First-principles data

Within r2SCAN, arsenic-doped SnO₂ (P42/mnm) with [As_Sn] = 5.7×10²⁰ cm⁻³ (2.08% of that sublattice) (periodic charge-neutral doping, pristine r2SCAN lattice constants, SOC not included) (remark: not checked against measurements) is found to have a Fermi level relative to the conduction band minimum in the rigid-band model of the undoped host with the same number of electrons of 0.899 eV and a density of states at the Fermi energy for a rigid-band model of the pristine host with equal electron density of 1.2e+21 per eV per cm³. Sb-substituted In₂O₃ (Ia-3, 3.12% of In atoms replaced, dopant density 9.5×10²⁰ cm⁻³) (neutral dopant in a periodic supercell, site coordinated by 6 O, undoped r2SCAN lattice parameters, site symmetry -3, without SOC) was studied in HSE06 on r²SCAN geometries (remark: not checked against measurements; another form is close in energy, and other methods may prefer it), where its Fermi level relative to the conduction band minimum in the rigid-band model of the undoped host with the same number of electrons equals 1.708 eV and its density of states at the Fermi energy for a rigid-band model of the pristine host with equal electron density equals 2.3e+21 per eV per cm³. Within HSE06 on r²SCAN geometries, diamond (Fd-3m) with As on 0.781% of the C sites (1.4×10²¹ cm⁻³) (periodic array of neutral dopants, at the undoped r2SCAN lattice, no spin-orbit coupling) (remark: not checked against measurements) is found to have an E_F − E_CBM of the pure host at equal electron concentration with a homogeneous compensating background charge of 0.287 eV. 4H-SiC (P63mc) at a substitutional Bi doping level of 7.6×10²⁰/cm³ (1.56% of C lattice sites) (ordered neutral h-site dopants, 4 Si neighbors, undoped-host lattice (r2SCAN), site sym. 3m, w/o SOC) was studied in r2SCAN (remark: not checked against measurements; another form is close in energy, and other methods may prefer it), where its E_F − E_CBM of the pure host at equal electron concentration with a homogeneous compensating background charge equals 0.290 eV. Within HSE06 on r²SCAN geometries, β-Ga2O3 (C2/m) with Ta on 8.33% of the Ga sites (3.2×10²¹ cm⁻³) (periodic array of neutral dopants, site beside 6 O, at the undoped r2SCAN lattice, site symmetry m, no spin-orbit coupling) (remark: not checked against measurements; dopant states pin the Fermi level, so the carrier count is an estimate) is found to have a Fermi energy measured from the bottom of the conduction band of 1.489 eV. Within TASK on r²SCAN geometries, F-43m GaP containing 7.7×10²⁰ cm⁻³ of Se_P defects (3.12% of P sites) (periodic charge-neutral doping, pristine r2SCAN lattice constants, SOC not included) (remark: not checked against measurements) is found to have a Fermi level relative to the conduction band minimum in the rigid-band model of the undoped host with the same number of electrons of 0.220 eV and a density of states at the Fermi energy for a rigid-band model of the pristine host with equal electron density of 6.2e+21 per eV per cm³. InGaZnO₄:Ti (R3m, 25% substitution on the Zn site, [Ti] = 3.1×10²¹ cm⁻³) (crystalline, Ga and Zn in distinct layers, ordered neutral dopants, lattice constants fixed at pristine r2SCAN values, dopant site symmetry m, SOC neglected) was studied in HSE06 on r²SCAN geometries (remark: not checked against measurements; another form is close in energy, and other methods may prefer it), where its Fermi energy measured from the bottom of the conduction band equals 2.041 eV. Within r2SCAN, rutile GeO₂ (P42/mnm) with H/(H+O) = 2.08% (1.5×10²¹ cm⁻³) (periodic charge-neutral doping, pristine r2SCAN lattice constants, SOC not included) (remark: not checked against measurements) is found to have a Fermi level relative to the conduction band minimum in the rigid-band model of the undoped host with the same number of electrons of 1.286 eV and a density of states at the Fermi energy for a rigid-band model of the pristine host with equal electron density of 2.3e+21 per eV per cm³. F-43m BAs containing 5.7×10²⁰ cm⁻³ of Se_As defects (1.56% of As sites) (periodic charge-neutral doping, pristine r2SCAN lattice constants, SOC not included) was studied in r2SCAN (remark: not checked against measurements), where its E_F − E_CBM of the pure host at equal electron concentration with a homogeneous compensating background charge equals 0.199 eV. Within r2SCAN, MgZnO₂ in space group Pmc2₁ doped to 1.3×10²¹ cm⁻³ with Mo on the Mg sublattice (6.25% of sites) (ordered alloy, periodic array of neutral dopants, at the undoped r2SCAN lattice, site symmetry 1, no spin-orbit coupling) (remark: not checked against measurements; another form is close in energy, and other methods may prefer it) is found to have a Fermi energy measured from the bottom of the conduction band of 1.108 eV. H-substituted ZnO (P63mc, O-site dopant fraction 1.39%, dopant density 5.9×10²⁰ cm⁻³) (periodic charge-neutral doping, pristine r2SCAN lattice constants, SOC not included) was studied in TASK on r²SCAN geometries (remark: not checked against measurements), where its Fermi energy measured from the bottom of the conduction band equals 0.709 eV. InGaZnO₄:Sb (R3m, 25% substitution on the Zn site, [Sb] = 3.1×10²¹ cm⁻³) (crystal with separate Ga and Zn layers, periodic neutral impurities, cell held at the host r2SCAN lattice, point group 1 at the dopant, SOC neglected) was studied in r2SCAN (remark: not checked against measurements; the host is distorted throughout the cell; another form is close in energy, and other methods may prefer it), where its E_F − E_CBM of the pure host at equal electron concentration with a homogeneous compensating background charge equals 1.997 eV. Zn₂SnO₄ (P₄₁₂₂), with 6.25% of Zn replaced by Ce (1.5 × 10^21 cm^-3) (neutral dopant in a periodic supercell, site coordinated by 4 O, undoped r2SCAN lattice parameters, site symmetry 2, without SOC) was studied in r2SCAN (remark: not checked against measurements), where its Fermi level relative to the conduction band minimum in the rigid-band model of the undoped host with the same number of electrons equals 1.380 eV and its density of states at the Fermi energy for a rigid-band model of the pristine host with equal electron density equals 2.2e+21 per eV per cm³. MgZnO₂ in space group Pmc2₁ with 3.12% Si substitution on the Zn sublattice, 6.6×10²⁰ cm⁻³ (neutral dopants arranged periodically in an ordered alloy, fixed undoped r2SCAN cell, without spin-orbit interaction) was studied in TASK on r²SCAN geometries (remark: not checked against measurements), where its Fermi energy measured from the bottom of the conduction band equals 1.036 eV. Within LAK on r²SCAN geometries, cubic ZnS (F-43m) with Al on 1.56% of the Zn sites (4.0×10²⁰ cm⁻³) (periodic array of neutral dopants, at the undoped r2SCAN lattice, no spin-orbit coupling) (remark: not checked against measurements) is found to have an E_F − E_CBM of the pure host at equal electron concentration with a homogeneous compensating background charge of 0.680 eV. Within LAK on r²SCAN geometries, F-43m AlP containing 7.6×10²⁰ cm⁻³ of Ge_Al defects (3.12% of Al sites) (periodic charge-neutral doping, pristine r2SCAN lattice constants, SOC not included) (remark: not checked against measurements; the band is ill-defined, so it's taken as rigid; dopant states pin the Fermi level, so the carrier count is an estimate) is found to have a Fermi energy measured from the bottom of the conduction band of 0.136 eV. Zn₂SnO₄ (P₄₁₂₂), with 6.25% of O replaced by F (3.1 × 10^21 cm^-3) (ordered neutral dopants, site coordinated by 3 Zn + 1 Sn, undoped-host r2SCAN lattice, point symmetry 1, no SOC) was studied in TASK on r²SCAN geometries (remark: not checked against measurements; another form is close in energy, and other methods may prefer it; the Fermi level is uncertain), where its Fermi energy measured from the bottom of the conduction band equals 1.724 eV. F-43m CdTe containing 2.3×10²⁰ cm⁻³ of I_Te defects (1.56% of Te sites) (periodically repeated neutral impurity, at the pure host's r2SCAN+rVV10 lattice constants, SOC not included) was studied in r2SCAN (remark: not checked against measurements), where its E_F − E_CBM of the pure host at equal electron concentration with a homogeneous compensating background charge equals 0.779 eV. Within LAK on r²SCAN geometries, a 3C-SiC crystal (F-43m) with 3.0×10²¹ selenium atoms per cubic centimeter incorporated on 6.25% of its carbon sites (periodic charge-neutral doping, pristine r2SCAN lattice constants, SOC not included) (remark: not checked against measurements) is found to have a Fermi level relative to the conduction band minimum in the rigid-band model of the undoped host with the same number of electrons of 1.380 eV and a density of states at the Fermi energy for a rigid-band model of the pristine host with equal electron density of 8.2e+21 per eV per cm³. Bi-substituted ZnO (P63mc, Zn-site dopant fraction 1.39%, dopant density 5.9×10²⁰ cm⁻³) (periodic charge-neutral doping, pristine r2SCAN lattice constants, SOC not included) was studied in TASK on r²SCAN geometries (remark: not checked against measurements), where its E_F − E_CBM of the pure host at equal electron concentration with a homogeneous compensating background charge equals 0.793 eV. α-Ga₂O₃ (R-3c) doped with Sn on 6.25% of the Ga sites (2.6×10²¹ cm⁻³) (periodic charge-neutral doping, pristine r2SCAN lattice constants, SOC not included) was studied in r2SCAN (remark: not checked against measurements), where its Fermi energy measured from the bottom of the conduction band equals 1.704 eV. MgZnO₂ in space group Pmc2₁ with 3.12% Ce substitution on the Zn sublattice, 6.6×10²⁰ cm⁻³ (neutral dopants arranged periodically in an ordered alloy, fixed undoped r2SCAN cell, without spin-orbit interaction) was studied in TASK on r²SCAN geometries (remark: not checked against measurements), where its Fermi energy measured from the bottom of the conduction band equals 0.652 eV. Within LAK on r²SCAN geometries, anatase TiO₂ (I41/amd) containing 1.8×10²¹ cm⁻³ substitutional H on O sites (3.12% site fraction) (periodic charge-neutral doping, pristine r2SCAN lattice constants, SOC not included) (remark: not checked against measurements) is found to have a Fermi level relative to the conduction band minimum in the rigid-band model of the undoped host with the same number of electrons of 0.437 eV and a density of states at the Fermi energy for a rigid-band model of the pristine host with equal electron density of 8.8e+21 per eV per cm³. GaN (P63mc) with Zr on 2.78% of the Ga sites (1.2×10²¹ cm⁻³) (periodic array of neutral dopants, at the undoped r2SCAN lattice, no spin-orbit coupling) was studied in TASK on r²SCAN geometries (remark: not checked against measurements), where its Fermi energy measured from the bottom of the conduction band equals 1.286 eV.